Simulation summary

According to transition-state theory on rev-vdW-DF2//r²SCAN+rVV10, the reaction N-H* + Mo(MeCp)(CO)2(NO) → N-Mo(CO)2(NO)* + MeCpH (Mo(MeCp)(CO)2(NO) = dicarbonyl(methylcyclopentadienyl)(nitrosyl)molybdenum) at a full inhibitor layer of acetylacetone (enol) (bound by Hacac + NH2* → C5H7O2* + NH3; 3.4 per nm²) on a-Si$_3$N$_4$ with 4.3 NH$_2$/nm² and 4.3 NH/nm² (surface cell area 1.16 nm², p = 10 Pa) (remark: not checked against measurements; from a constrained structure, not a true saddle; its edge-sharing tetrahedra may be unusually reactive; one patch of a glass that a learned potential made; the final products' energy is unknown; the slab has a lower form; with estimated vibrations) has a log10 of the net rate per site in s⁻¹, ignoring competing reactions (150 °C) of -65.1, a log10 of the net rate per site in s⁻¹, ignoring competing reactions (250 °C) of -53.1 and a log10 of the net rate per site in s⁻¹, ignoring competing reactions (350 °C) of -44.9. At the transition-state theory on optB88-vdW//r²SCAN+rVV10 level, the reaction O-H* + SiH(NMe2)3 → O-Si(NMe2)3* + H2 (SiH(NMe2)3 = tris(dimethylamino)silane) on methylated amorphous SiO2 (a model of SiOCH), with 2.8 Si-CH3 and 1.4 OH per nm² (1.45 nm² cell, gas at 10 Pa) (remark: r2SCAN+rVV10 missed its lab check on sticking probabilities; one patch of a glass that a learned potential made; the slab may have a lower form; with estimated vibrations) shows a log10 of the net rate per site in s⁻¹, ignoring competing reactions (150 °C) of -11.9, a log10 of the net rate per site in s⁻¹, ignoring competing reactions (250 °C) of -10.3, a log10 of the net rate per site in s⁻¹, ignoring competing reactions (350 °C) of -9.1 and a log10 of the net rate per site in s⁻¹, ignoring competing reactions (450 °C) of -8.3.